Computed values

Q: What does PET-OMat-S (machine-learned potential) give for Mg3BN3 in #123 (initial structure: P4/mmm) (remark: without LO-TO splitting)?
A: The maximum zone-center phonon frequency (no LO-TO splitting) is 1721 cm^-1.

Task: estimate the MACE-MPA-0 (machine-learned potential) result for Ru3Cu2Al5 in #10 (remark: without LO-TO splitting).
Answer: maximum zone-center phonon frequency (no LO-TO splitting) 380 cm^-1

Q: What does PET-OMAD-S (machine-learned potential) give for CaLuS2 in P63/mmc (remark: without LO-TO splitting)?
A: The maximum zone-center phonon frequency (no LO-TO splitting) is 282 cm^-1.

Task: estimate the PET-OMAD-S (machine-learned potential) result for Ag5Al in #123 (-0.75% uniaxial strain parallel to [100]) (remark: without LO-TO splitting).
Answer: maximum zone-center phonon frequency (no LO-TO splitting) 250 cm^-1

Task: estimate the r²SCAN result for Na2SrGeI6 in #146 (remark: without LO-TO splitting).
Answer: maximum zone-center phonon frequency (no LO-TO splitting) 152 cm^-1

Task: estimate the r²SCAN result for CsAgS in #194 (remark: without LO-TO splitting).
Answer: maximum zone-center phonon frequency (no LO-TO splitting) 187 cm^-1

Task: estimate the PET-MAD-S 1.6 (machine-learned potential) result for AgCuTl2S4 in #121 (+3.6% (001) biaxial strain) (remark: without LO-TO splitting).
Answer: maximum zone-center phonon frequency (no LO-TO splitting) 284 cm^-1

Q: What does MACE-MPA-0+D3(BJ) (machine-learned potential) give for MgCdPt2O6 in #146 (remark: without LO-TO splitting)?
A: The maximum zone-center phonon frequency (no LO-TO splitting) is 585 cm^-1.

Task: estimate the r²SCAN result for Al4SbAsBi2 in #82 (same cell size and shape as Ga4SbAsBi2) (remark: without LO-TO splitting).
Answer: maximum zone-center phonon frequency (no LO-TO splitting) 347 cm^-1

Q: What does PET-OMAD-S (machine-learned potential) give for RuPt2Li in #123 (remark: without LO-TO splitting)?
A: The maximum zone-center phonon frequency (no LO-TO splitting) is 415 cm^-1.

Q: What does PET-OMAD-S (machine-learned potential) give for ordered InP0.5Sb0.5 in #12 (remark: without LO-TO splitting)?
A: The maximum zone-center phonon frequency (no LO-TO splitting) is 180 cm^-1.

Q: What does PBEsol give for PbCdO2 in #62 (at 8 GPa) (remark: without LO-TO splitting)?
A: The maximum zone-center phonon frequency (no LO-TO splitting) is 522 cm^-1.

Q: What does PBEsol give for Rb2CdF2I2 in I4/mmm (-1.5% biaxial strain in the (001) plane, other dimensions held) (remark: without LO-TO splitting)?
A: The maximum zone-center phonon frequency (no LO-TO splitting) is 233 cm^-1.

Q: What does PET-OMAD-S+D3(BJ) (machine-learned potential) give for MgZn5Se6 in #25 (remark: without LO-TO splitting)?
A: The maximum zone-center phonon frequency (no LO-TO splitting) is 316 cm^-1.

Q: What does PBEsol give for Pb4CdSTe4 in #166 (at 6 GPa) (remark: without LO-TO splitting)?
A: The maximum zone-center phonon frequency (no LO-TO splitting) is 210 cm^-1.

Q: What does PBEsol give for MnFe2Co3 in #123 (remark: without LO-TO splitting)?
A: The maximum zone-center phonon frequency (no LO-TO splitting) is 304 cm^-1.

Q: What does MACE-MPA-0 (machine-learned potential) give for HgZn4SSe4 in #160 (-0.5% (10-10) biaxial strain) (remark: without LO-TO splitting)?
A: The maximum zone-center phonon frequency (no LO-TO splitting) is 299 cm^-1.

Task: estimate the r²SCAN result for ordered Ga0.75Al0.25N in #121 (-1.2% (001) biaxial strain) (remark: without LO-TO splitting).
Answer: maximum zone-center phonon frequency (no LO-TO splitting) 728 cm^-1

Q: What does r²SCAN give for Li2Hg2PSb in R3m (-1% uniaxial strain along [1-100]) (remark: without LO-TO splitting)?
A: The maximum zone-center phonon frequency (no LO-TO splitting) is 294 cm^-1.

Q: What does HSE12 give for Zr2Fe2Al in Immm (remark: without LO-TO splitting)?
A: The maximum zone-center phonon frequency (no LO-TO splitting) is 330 cm^-1.

Task: estimate the r²SCAN result for Pb2Sb2O7 in #12 (remark: without LO-TO splitting).
Answer: maximum zone-center phonon frequency (no LO-TO splitting) 803 cm^-1

Task: estimate the PBEsol result for BaPt4Mg in #216 (remark: without LO-TO splitting).
Answer: maximum zone-center phonon frequency (no LO-TO splitting) 212 cm^-1

Task: estimate the LDA result for CaMgBiH in #129 (remark: without LO-TO splitting).
Answer: maximum zone-center phonon frequency (no LO-TO splitting) 776 cm^-1

Task: estimate the PBEsol result for TiRh5 in #65 (+1% uniaxial strain parallel to [001]) (remark: without LO-TO splitting).
Answer: maximum zone-center phonon frequency (no LO-TO splitting) 260 cm^-1

Q: What does r²SCAN give for Ca2ZrSnN4 in #10 (at 4 GPa) (remark: without LO-TO splitting)?
A: The maximum zone-center phonon frequency (no LO-TO splitting) is 638 cm^-1.

Task: estimate the PBEsol result for Cs2Ta2TeSSe4 in #1 (remark: without LO-TO splitting).
Answer: maximum zone-center phonon frequency (no LO-TO splitting) 361 cm^-1

Q: What does PBEsol give for TaWMo2 in #65 (remark: without LO-TO splitting)?
A: The maximum zone-center phonon frequency (no LO-TO splitting) is 241 cm^-1.

Q: What does PET-OMAD-S (machine-learned potential) give for ordered SrSe0.25Te0.75 in #65 (remark: without LO-TO splitting)?
A: The maximum zone-center phonon frequency (no LO-TO splitting) is 157 cm^-1.

Q: What does r²SCAN give for Sc9Hf2Zr in #71 (-2.25% uniaxial strain parallel to [010]) (remark: without LO-TO splitting)?
A: The maximum zone-center phonon frequency (no LO-TO splitting) is 212 cm^-1.

Task: estimate the PBEsol result for YbPd2Si2 in #139 (same cell size and shape as YbNi2Si2) (remark: without LO-TO splitting).
Answer: maximum zone-center phonon frequency (no LO-TO splitting) 568 cm^-1

Task: estimate the PET-OMAD-S (machine-learned potential) result for Cs2GaCl5 in I4mm (remark: without LO-TO splitting).
Answer: maximum zone-center phonon frequency (no LO-TO splitting) 338 cm^-1

Task: estimate the PBEsol result for ordered InP0.75Sb0.25 in #156 (remark: without LO-TO splitting).
Answer: maximum zone-center phonon frequency (no LO-TO splitting) 318 cm^-1